Calculated properties

Task: estimate the PBEsol result for Sr2Y2CuAgO8 (Amm2).
Answer: D(E) averaged from about 0.4 eV below to about 0.4 eV above E_F 0.230 states/eV per atom

Task: estimate the r²SCAN result for In4Sn4Bi3Sb (indium tin bismuth antimonide) (P-43m) (remark: doubtful).
Answer: D(E) averaged from about 0.4 eV below to about 0.4 eV above E_F 0.311 states/eV per atom

Task: estimate the TM result for the Ag-Au-In-Bi compound Ag10Au2In3Bi (Pmmm).
Answer: D(E) averaged from about 0.4 eV below to about 0.4 eV above E_F 0.323 states/eV per atom

Q: What does HISS give for the Mn-Fe-Pt compound MnFe8Pt3 (P2/m) (remark: not the ground state; doubtful: the cell isn't fully relaxed)?
A: The D(E) averaged from about 0.4 eV below to about 0.4 eV above E_F is 0.282 states/eV per atom, the spin polarization ratio near the Fermi energy is -38.92 % and the largest on-site spin moment is 4.282 Bohr magnetons.